Calculated properties

| crystal | system | functional | remark | result |
|---|---|---|---|---|
| (2×1)-reconstructed Si(100) surface with each dimer atom capped by a single Cl | etch step (*Si)2(*SiCl)Si• + FNO(g) → (*Si)2(*SiCl)SiF + NO(g) (the dangling bond taking F from FNO), 1.18 nm² cell | r2SCAN+rVV10 | its k-points omit Γ, so the gap may be too wide | HOMO level of the slab before the etch step (E_vac = 0) -6.07 eV; energy of the lowest unoccupied state of the initial slab, referenced to vacuum -4.94 eV; slab HOMO energy vs. vacuum after reaction, with any gas-phase product removed -6.27 eV; lowest unoccupied orbital energy ε_LUMO of the slab relative to E_vac (post-step, any volatile product removed) -4.77 eV |
| Si2N2O (amorphous, surface groups per nm²: 1.7 NH2, 3.4 OH, 3.4 NH) | etch step (*O)SiF3 + HF(g) → *OH + SiF4(g) (HF breaking the last Si-O back bond; once the site has reacted with 2 HF; the site also has a dative bond to *NH2), at the Si that starts bonded to F at 1.64, F at 1.64, F at 1.67, N at 1.75 and O at 1.77 Å, whose 1.77 Å bond breaks, 1.18 nm² cell | r2SCAN+rVV10 | its edge-sharing tetrahedra may be unusually reactive; one patch of a glass that a learned potential made; one site of one small amorphous model; other bonds change too; the reference surface relaxed to a lower form; the surface is metastable, as it has a lower form | slab HOMO energy vs. vacuum after reaction, with any gas-phase product removed -5.28 eV; lowest unoccupied orbital energy ε_LUMO of the slab relative to E_vac (post-step, any volatile product removed) -1.00 eV; change in perpendicular dipole moment per cell from the starting surface to the end of the step (positive towards the vacuum, any evolved gas removed) 0.53 e Å |
| Ge(100)-(2×1), with one H on each dimer atom | etch step (*Ge)2(*GeH)GeH + H2O(g) + NH3(g) → (*Ge)2(*GeH)Ge(OH) + H2(g) + NH3(g) (H2O replacing H, with NH3 as the proton's relay), 1.28 nm² cell | r2SCAN+rVV10 | its k-points omit Γ, so the gap may be too wide | HOMO level of the slab before the etch step (E_vac = 0) -4.92 eV; energy of the lowest unoccupied state of the initial slab, referenced to vacuum -3.54 eV; slab HOMO energy vs. vacuum after reaction, with any gas-phase product removed -4.95 eV |
| amorphous WO3 with 4.1 OH/nm² (model of the native oxide on W) | inhibitor layer of ethanol (bound by EtOH + OH* → C2H5O* + H2O), 1.46 nm² cell, 0.7 molecules per nm² | r2SCAN+rVV10 | one patch of a glass that a learned potential made; this layer may not form | highest occupied state of the slab referenced to the vacuum level -7.95 eV; slab CBM vs. vacuum -5.15 eV |